At the HSE06 level, the vacancy–O complex (VGa–OP) in cubic GaP (charge 0, spin 1, about C3v symmetry, nucleus: P with 4 Ga at 2.36 to 2.39 Å, 3.93 Å from the atom with the most spin, mean of 6 alike) (remark: the isotropic part lacks core polarization) shows an isotropic ³¹P hyperfine coupling constant of 13.7 MHz and a ³¹P anisotropic hyperfine coupling constant b (A∥ = a + 2b) of 7.87 MHz. According to DD-PBE0 on HSE06 geometries, the O–N complex (OP–NP) in zinc-blende InP (charge 0, spin 1/2, about Cs symmetry, nucleus: P with 4 In at 2.55 to 2.60 Å, 4.44 Å from the atom with the most spin, mean of 2 alike) (remark: the isotropic part lacks core polarization) has an isotropic ³¹P hyperfine coupling constant of 51.2 MHz and a ³¹P anisotropic hyperfine coupling constant b (A∥ = a + 2b) of 4.32 MHz.